Simulation summary

Zr5Al2C3 in R-3m, #166 was studied in optB88-vdW, where its mean density of states in a window of roughly ±0.2 eV centred on EF equals 0.301 states/eV per atom.

Within PBEsol, Ag2CuSn in Pm, #6 (+2.4% biaxial strain in the (001) plane) is found to have a volume per atom of 17.1 A^3/atom.

K6TiMn2F18 in P-3m1, #164 was studied in PBE+U, where its magnetic moment equals 0.22 μB/atom.

Within LDA, GaVO2Se2 in P-6m2 (remark: doubtful) is found to have a mean density of states in a window of roughly ±0.2 eV centred on EF of 0.485 states/eV per atom.

Within rSCAN, defect chalcopyrite CdAl2Te4 in I-4, #82 is found to have a calculated minimum direct energy gap of 2.290 eV.

Within PBE+D3(BJ), Hg2Sb2Te5 in P3m1, #156 (P3m1 order with 43% unlike pairs) (remark: doubtful: it includes the strain energy of another functional's geometry) is found to have an energy measured from that of the P-3m1 ordering with an unlike-pair fraction of 29% of 33.76 meV atom⁻¹.

W3GeSi5 in Fmm2, #42 (at 10 GPa) was studied in PBE (remark: doubtful), where its mean density of states in a window of roughly ±0.2 eV centred on EF equals 0.087 states/eV per atom.

Within PBE, PdHg7 in Pmm2, #25 (on the lattice of PdAg7) is found to have a mean density of states in a window of roughly ±0.2 eV centred on EF of 0.259 states/eV per atom.

Tl9Sb2AsS9 in P3m1, #156 (+3% biaxial strain in the (11-20) plane) was studied in PBE, where its volume per atom equals 31.4 A^3/atom.

WNi in P4/mmm, #123 (+1.6% biaxial strain in the (001) plane) was studied in PBEsol, where its min. optical phonon freq. at Γ (imag. as negative) equals 171.7 cm-1.

A15 V3As in Pm-3n was studied in PET-OMat-S (machine-learned potential), where its volume per atom equals 13.2 A^3/atom.

Within PBE, Cr4MoN5 in P-6m2, #187 is found to have a mean density of states in a window of roughly ±0.2 eV centred on EF of 0.692 states/eV per atom.